crystal	case	theory	remark	result
an adlayer of atomic F on Ni/Si-terminated NiSi(010) (axes b < a < c)	1.16 nm² cell	rev-vdW-DF2	-	work function at a coverage of 0.9 per nm² 5.17 eV; average Bader charge per adsorbate at a coverage of 0.9 nm⁻² -0.88 e; work function at a coverage of 3.5 per nm² 5.63 eV; average Bader charge per adsorbate at a coverage of 3.5 nm⁻² -0.87 e; work function at a coverage of 6.9 per nm² 6.32 eV; average Bader charge per adsorbate at a coverage of 6.9 nm⁻² -0.85 e
initially bare Mo(100), after adsorbing 1.3 Cl per nm²	reaction Cl(g) → Cl(surface), 0.79 nm² cell	RPBE//r2SCAN+rVV10	r2SCAN+rVV10 missed its lab check; a rebuilt layer, which a real surface needn't reach; r2SCAN+rVV10's magnetism here may be an artefact	coverage-averaged reaction energy, 0 → this coverage -4.15 eV